Simulation summary

[r2SCAN] GdZrF7 in P21: magnetization M = 0.00 μ_B/atom
[HSEsol] Ag3NaTe2 in P-3m1, trigonal: magnetization M = 0.00 μ_B/atom
[r2SCAN] CrWO4 in I41md (remark: the magnetic order is undecided): magnetization M = 0.67 μ_B/atom
[r2SCAN] NiUGe in Imm2, orthorhombic: magnetization M = 0.00 μ_B/atom
[PBE] Ni8Li3B6 in C222, orthorhombic: magnetization M = 0.00 μ_B/atom
[PBE] rhombohedral NaN3: magnetization M = 0.00 μ_B/atom
[r2SCAN+rVV10] CaGeP2 in Pna2_1, orthorhombic: magnetization M = 0.00 μ_B/atom
[HSE06] rhombohedral AlBiO3 in R3c, rhombohedral: magnetization M = 0.00 μ_B/atom
[r2SCAN] Ti2AlB6 in P6/mmm: magnetization M = 0.00 μ_B/atom
[HSEsol] AuBeKS2 in Cmme, orthorhombic: magnetization M = 0.00 μ_B/atom
[r2SCAN] kröhnkite (Na2Cu(SO4)2·2H2O) (remark: the magnetic order is undecided): magnetization M = 0.05 μ_B/atom
[r2SCAN+rVV10] PtNi4O6 in P2/m, monoclinic: magnetization M = 0.00 μ_B/atom
[r2SCAN] EuAu6Si3 in Cmmm: magnetization M = 0.00 μ_B/atom
[r2SCAN] CoNa2O3 in Cmc2_1, orthorhombic: magnetization M = 0.00 μ_B/atom
[r2SCAN] Ru2LuB2 in I4/mmm, tetragonal: magnetization M = 0.00 μ_B/atom
[r2SCAN] Mn2Cu2GeS5 in C2, monoclinic: magnetization M = 0.00 μ_B/atom